DFT results

formula & space group & case & method & remark & result \\
\hline
LiTaO3 & R3c & LiNbO3-type, uniaxial compression along [10-10], other stress components relaxed & DFT (r2SCAN) & - & [-12-10] lateral strain at a longitudinal compressive strain of 0.8% 0.1 %; [-12-10] lateral strain at a longitudinal compressive strain of 2% 0.3 %; [-12-10] lateral strain at a longitudinal compressive strain of 4% 0.6 %; [-12-10] lateral strain at a longitudinal compressive strain of 6% 0.8 %; [-12-10] lateral strain at a longitudinal compressive strain of 8% 1.1 %; [-12-10] lateral strain at a longitudinal compressive strain of 10% 1.4 % \\
gas-phase reaction Y(MeCp)3 + HF → Y(MeCp)2F + MeCpH & - & - & PBE0-D3(BJ)//ωB97M-V & not checked against measurements; the reactants first form a complex; the barrier from the reactants' complex may be much higher & ΔH^‡ at 298 K for one step, referenced to isolated reactants -37.6 kJ mol⁻¹ \\
Ru(0001), with a full layer of H in fcc hollows & - & C atom (in C11H24N3Zr, which has no bond to the surface; bonded to 3 H and N; C-N 1.45 Å; one of 5 alike) of reacted ZrCp(NMe2)3 (turned into C11H24N3Zr (with H from the slab, with no bond to the surface)), coverage 0.99 per nm² & r2SCAN ΔSCF on r2SCAN+rVV10 geometries & its lab check passed, but had no case like this; other products may be lower; the hole is probably overscreened in this small cell; a charge-transfer final state, so the main line may lie higher & C 1s XPS peak position on a Fermi-referenced binding-energy scale calibrated with one measured line 286.65 eV \\
short-circuited TiN(111)/Hf0.5Zr0.5O2(001)/TiN(111) capacitor with a polar Pca2_1 film and Ti-terminated electrodes & - & 8 cation planes thick, ordered alloy, rock-salt TiN strained to fit the film, abrupt single-domain model, polarization counted from cubic fluorite, with Ti in place of all the outermost cations at its top interface, polarized toward the top interface & r2SCAN+rVV10 & not checked against measurements; sensitive to spin; the film became distorted at an interface; the reference film became distorted at an interface & electron barrier shift ΔΦe at the upper interface (nonstoichiometric minus stoichiometric) 0.11 eV \\
first intermediate in the cleavage of the Ta–O bond of the Ta2O5 cluster model TaO(OH)2-OTaO(OH)2 by H2SO4 in aqueous solution & - & 3 further explicit waters, etchant at 1 mol/L, its parts already together, a path on which the metal first binds the new group; at this point: with the bond whole and a new group other than water on the metal & B3LYP-D4/C-PCM & - & Ta–O distance to the leaving group 1.934 Å \\
loss of SiH3 from Si(SiH3)2 to give Si(SiH3) in the gas phase & - & - & ωB97M-V//ωB97X-D3(BJ) & not checked against measurements & bond cleavage energy at 0 K 2.74 eV \\
methyl-terminated OSG (SiCOH) with Me/Si ≈ 0.67 (Si27C18O45H54 cell) & - & reaction Si-O + H2S → Si-SH + H-O of one molecule with one Si-O bond, encounter complex before reaction at one typical 1.62 Å bond, first shell of attacked Si: 4 O, of departing O: 2 Si, angle at O 139° & r2SCAN+rVV10 & the glass is a bond-switching model & distance between the attacked Si and the leaving O 1.62 Å; Si–S_mol distance at the attacked Si 5.91 Å; distance between the S of the molecule and the transferred H 1.34 Å; O(leaving)–H(transferred) distance 5.60 Å \\
Al2Ti & Cmmm & migration of a lattice Ti atom into a neighboring V_Ti site, initial and final sites 3.92 Å apart, fractional Δr = (1, 0, 0), lattice parameter a smaller than b & LAK + a wind-force scattering model & the same calculation in r2SCAN missed its lab check; its sign is often wrong in transition metals & electromigration wind-force coefficient K, Z*_wind × ρ, with j parallel to the jump vector (negative = force in the direction of electron flow) -129 μΩ cm \\
bare Co(0001) surface & - & reaction EtOH → OEt* + H* (by O-H scission; EtOH = ethanol), 0.84 nm² supercell & r2SCAN+rVV10 & this method missed its lab check on barriers & Ea from the adsorbed state 0.93 eV; TS energy relative to separated reactants 0.15 eV \\
reaction Ga(OH)(g) → Ga(g) + OH(g) & - & - & r2SCAN-D4//ωB97X-D3(BJ) & not checked against measurements & bond cleavage energy at 0 K 4.62 eV \\
reaction dmap* + HI* → Hdmap* + I* on Ni(111) & - & Hdmap: 1-dimethylamino-2-propanol, dmap: 1-dimethylamino-2-propoxide & harmonic transition-state theory on RPBE//rev-vdW-DF2 & the path may rise further; only an estimate, as no saddle converged & log₁₀(k1/s⁻¹), forward step, per site with θ = 1 for each adsorbed reactant, T = 200 °C 6.8; log₁₀(k1/s⁻¹), forward step, per site with θ = 1 for each adsorbed reactant, T = 300 °C 7.9; log₁₀(k1/s⁻¹), forward step, per site with θ = 1 for each adsorbed reactant, T = 400 °C 8.6; base-10 logarithm of the per-site reverse rate constant in s⁻¹ at 300 °C and unit coverages -4.4 \\
reaction CClBr(g) → CBr(g) + Cl(g) & - & - & B2GP-PLYP-D3(BJ)//ωB97X-D3(BJ) & not checked against measurements & bond cleavage energy at 0 K 3.29 eV \\
adsorbed Co3 cluster on fully passivated Si(100)-(2×1) with one Si–NH2 and one Si–H bond per dimer and every NH2 on the same side of the dimer row & - & most stable isomer identified, with any surface reaction & r2SCAN+rVV10 & this method missed its lab check; may include a change of the surface itself; an atom lies within the surface; it reacts with the surface, and a lower structure may well be missing & energy released per atom on forming the adsorbed cluster from free gas-phase atoms (positive if exothermic) 3.80 eV \\
SiH3(NMe2) adsorbed on bare monoclinic ZrO2(-111) & - & coverage 0.75 per nm², intact & RPBE-D3//r2SCAN+rVV10 & not checked against measurements & adsorption energy (negative if bound) -1.24 eV \\
a-SiO2 (4.1 OH/nm²) & - & reaction O-H* + Hf(OtBu)4 → O-Hf(OtBu)3* + tBuOH (Hf(OtBu)4 = tetrakis(tert-butoxo)hafnium) at a full inhibitor layer of trimethoxy(propyl)silane (bound by Si(nPr)(OMe)3 + H* → SiC5H13O2* + CH4O; 2.8 per nm²), surface cell area 1.45 nm², p = 10 Pa & transition-state theory on rev-vdW-DF2//r2SCAN+rVV10 & not checked against measurements; from a constrained structure, not a true saddle; one patch of a glass that a learned potential made; the final products' energy is unknown; the slab has a lower form; with estimated vibrations & lg(r_net / s⁻¹) per site, competing pathways excluded, T = 150 °C -60.1; lg(r_net / s⁻¹) per site, competing pathways excluded, T = 250 °C -50.2; lg(r_net / s⁻¹) per site, competing pathways excluded, T = 350 °C -43.5 \\
gas-phase dissociation O2 → O + O & - & parent molecule: oxygen & CCSD(T)//ωB97X-D3(BJ) & not checked against measurements & bond cleavage energy at 0 K 5.00 eV \\
HfBr4 adsorbed on bare β-Mo2N(001) & - & coverage 0.69 per nm², intact & rev-vdW-DF2 & the surface is metastable, as it has a lower form & shortest interfacial Hf-Mo bond, adsorbate Hf to substrate Mo 2.93 Å \\
hydrolytic cleavage of the germanium–silicon bond of the SiGe model compound GeH2(SiH3)-SiH3 facilitated by aqueous H3PO4 & - & with 3 extra water molecules treated explicitly, 1 mol L⁻¹ etchant, direct pathway involving no adduct & PBE0-D3(BJ)/SMD//B3LYP-D4 & this method missed its lab check; the change with temperature is unreliable; ωB97M-V's barriers for Ge and SiGe are far above those from measured etch rates & log10 of the reaction rate per bond in 1/s from the Eyring equation at 80 °C with 1 M etchant -18.5; log10 of the reaction rate per bond in 1/s from the Eyring equation at 160 °C with 1 M etchant -14.4 \\
bare Cu2O(111) & - & ordered monolayer of the thiol C12H10S (R-SH → RS* + H*, R = biphenyl-4-yl, H* on a surface anion), 3.23 molecules per nm², 1 per cell & rev-vdW-DF2 & not checked against measurements; a non-stoichiometric surface may be more stable; includes a rearrangement of the surface & reaction energy per molecule relative to the uncoated surface and gas-phase molecules (negative = favorable) -2.51 eV; area-normalised energy of reaction between the uncoated substrate and the vapour (negative when exothermic) -8.1 eV/nm² \\
baddeleyite-type HfO2 & - & La_Hf, charge +2, spin 3/2, about C1 symmetry, nucleus: Hf with 7 O at 2.00 to 2.31 Å, 6.61 Å from the atom with the most spin & r2SCAN on HSE06 geometries & a lower, rearranged state exists & Voronoi atomic spin population ρ -0.012 electrons \\
amorphous 5:1:3 indium-gallium-zinc oxide & - & O atom (neighbours Ga at 1.90 Å (which has 5 O), Zn at 2.16 Å (4 O), In at 2.16 Å (5 O), Zn at 2.17 Å (5 O); 2.49 Å from the defect) at an O vacancy (charge +2; the missing O was bonded to 3 In and 1 Ga; nearest metals In at 2.3 Å, In at 2.3 Å, Ga at 2.5 Å, In at 2.6 Å and In at 3.4 Å) & r2SCAN ΔSCF & not checked against measurements; a learned potential made the glass; without the cell's charged background, about 0.2 eV higher per unit of positive charge & O 1s core-level shift (CLS) from the mean O binding energy in the pristine film 0.23 eV \\
bare W(110) surface & - & reaction MoF6 → MoF5* + F* at a full inhibitor layer of acetylacetone (enol) (bound by Hacac → C5H7O2* + ½ H2; 2.7 per nm²), 1.48 nm² supercell & r2SCAN+rVV10 & not checked against measurements; the inhibitors move aside, over an unknown barrier; the top may be a constrained point on the way into the layer & TS energy relative to separated reactants -0.64 eV; change in transition-state energy on inhibition, inhibited minus uninhibited, most favourable site on each surface 2.60 eV \\
aqueous cleavage of the Si-N bond of SiH3-NHSiH3 (a cluster model of hydrogen-rich nitride or polysilazane) by F⁻ & - & with 3 extra explicit water molecules and 1 M etchant, via an associative route & ωB97M-V/C-PCM//B3LYP-D4 & this method missed its lab check; rough, as its top isn't a saddle; ωB97M-V's Si-N barriers are far below those from measured etch rates & ΔG‡(25 °C, largest rise from reactants or any earlier minimum) 77.0 kJ mol⁻¹; log10 of the reaction rate per bond in 1/s from the Eyring equation at 25 °C with 1 M etchant -0.7 \\
B_Si substitutional defect at the (114) symmetric [1-10]-tilt grain boundary in C11b MoSi2 & - & area per solute atom of 0.81 nm² & DFT-PBEsol & not checked against measurements; the fracture surfaces are metastable & change in ideal work of separation per segregant atom, Rice-Wang thermodynamic model, segregant at its most favourable site on either fracture surface (negative if embrittling) 0.40 eV \\